DFT results

crystal & functional & remark & result \\
\hline
Pnma Sr2Ge(001) on P63mc BeO(10-10) & r2SCAN+rVV10 & - & ideal work of separation 1.00 J m⁻²; shortest interatomic distance across the interface 2.40 Å; interfacial dipole shift -0.582 eV \\
R-3m KPrTe2(0001) grown on R-3c Al2O3(0001) & r2SCAN+rVV10 & - & ideal work of separation 0.830 J m⁻²; shortest interatomic distance across the interface 2.45 Å; interfacial dipole shift -2.09 eV \\
Im-3m Na(110) grown on P63mc MoN(10-10), fit 2 & r2SCAN+rVV10 & - & ideal work of separation 1.29 J m⁻²; shortest interatomic distance across the interface 2.28 Å; contact potential difference Φ(Na) − Φ(MoN) -1.44 eV \\
F-43m AlP(100) grown on Cm InGa3N4(010) [wurtzite (11-20)] & r2SCAN+rVV10 & - & ideal work of separation 2.15 J m⁻²; shortest interatomic distance across the interface 1.83 Å; interfacial dipole shift 0.0334 eV \\
Fm-3m Rh(111) grown on Pnma PtSi(100) & r2SCAN+rVV10 & - & ideal work of separation 4.05 J m⁻²; shortest interatomic distance across the interface 2.22 Å; contact potential difference Φ(Rh) − Φ(PtSi) 0.0827 eV \\
Fm-3m Au(111) grown on Fm-3m Yb(111) & r2SCAN+rVV10 & - & ideal work of separation 3.01 J m⁻²; shortest interatomic distance across the interface 2.76 Å \\
P63/mmc Zr(0001) grown on Pbcm PbO(100) & r2SCAN+rVV10 & this method failed a lab check: work of separation & ideal work of separation 1.00 J m⁻² \\
C2/c Y2GeO5(10-1) grown on I41/a ZrGeO4(112) & r2SCAN+rVV10 & - & ideal work of separation 1.84 J m⁻²; shortest interatomic distance across the interface 1.78 Å; interfacial dipole shift -0.496 eV \\
Fm-3m TiN(100) grown on R-3 ZnSnF6(11-20) & r2SCAN+rVV10 & this method failed a lab check: work of separation & ideal work of separation 2.02 J m⁻² \\
F-43m GaP(110) grown on Pbcn MgNb2O6(100) & r2SCAN+rVV10 & - & ideal work of separation 0.815 J m⁻²; shortest interatomic distance across the interface 1.99 Å; interfacial dipole shift 1.36 eV \\
P4/nmm BaHCl(101) grown on C2/m CuNbO3(021) & r2SCAN+rVV10 & - & ideal work of separation 0.933 J m⁻²; shortest interatomic distance across the interface 1.60 Å; interfacial dipole shift -0.726 eV \\
Fm-3m Au(111) grown on Pnma Ru2Si(010) & r2SCAN+rVV10 & - & ideal work of separation 2.99 J m⁻²; shortest interatomic distance across the interface 2.46 Å; contact potential difference Φ(Au) − Φ(Ru2Si) 0.199 eV \\
I4/mmm MoSi2(001) on R-3m KLaTe2(10-14) & r2SCAN+rVV10 & this method failed a lab check: work of separation & ideal work of separation 0.858 J m⁻² \\
P42/mnm ZnF2(100) on Fm-3m CaO(100), fit 2 & r2SCAN+rVV10 & - & ideal work of separation 0.525 J m⁻²; shortest interatomic distance across the interface 1.92 Å; interfacial dipole shift 1.96 eV \\
Fm-3m Pt(111) grown on Fm-3m Co(110), fit 4 & r2SCAN+rVV10 & - & ideal work of separation 4.83 J m⁻²; shortest interatomic distance across the interface 2.46 Å; contact potential difference Φ(Pt) − Φ(Co) 1.20 eV \\
P-3m1 Sb2Te(0001) grown on Fm-3m Cu(100), fit 4 & r2SCAN+rVV10 & - & ideal work of separation 1.38 J m⁻²; shortest interatomic distance across the interface 2.48 Å; contact potential difference Φ(Sb2Te) − Φ(Cu) -0.491 eV \\
Pm-3m TlCl(100) grown on Pm-3m CsCl(110) & r2SCAN+rVV10 & - & ideal work of separation 0.197 J m⁻²; shortest interatomic distance across the interface 3.11 Å; interfacial dipole shift 0.424 eV \\
P6/mmm LaCu2(10-11) grown on Pnma PtSi(101) & r2SCAN+rVV10 & - & ideal work of separation 2.88 J m⁻²; shortest interatomic distance across the interface 2.34 Å; contact potential difference Φ(LaCu2) − Φ(PtSi) -1.78 eV \\
I4/m Zr5Te4(100) grown on Im-3m W(110) & r2SCAN+rVV10 & - & ideal work of separation 1.85 J m⁻²; shortest interatomic distance across the interface 2.64 Å; contact potential difference Φ(Zr5Te4) − Φ(W) -1.51 eV \\
Fm-3m LaSb(100) grown on P21/m Nb2Se3(10-1) & r2SCAN+rVV10 & - & ideal work of separation 0.656 J m⁻²; shortest interatomic distance across the interface 3.08 Å; contact potential difference Φ(LaSb) − Φ(Nb2Se3) -1.04 eV \\
Pca21 ZrO2(100) on R-3m SnSb2Te4(0001) & r2SCAN+rVV10 & - & ideal work of separation 0.362 J m⁻²; shortest interatomic distance across the interface 3.02 Å; interfacial dipole shift 0.545 eV \\
I4/mmm TiGa3(001) grown on Aem2 Bi2TeO5(100) & r2SCAN+rVV10 & this method failed a lab check: work of separation & ideal work of separation 1.28 J m⁻² \\
Fm-3m Co(110) grown on P63/m Nb3S4(10-10) & r2SCAN+rVV10 & - & ideal work of separation 2.22 J m⁻²; shortest interatomic distance across the interface 2.15 Å; contact potential difference Φ(Co) − Φ(Nb3S4) -0.373 eV \\
Fm-3m Pt(100) grown on Pm-3m KNiF3(100) & r2SCAN+rVV10 & this method failed a lab check: work of separation & ideal work of separation 1.01 J m⁻² \\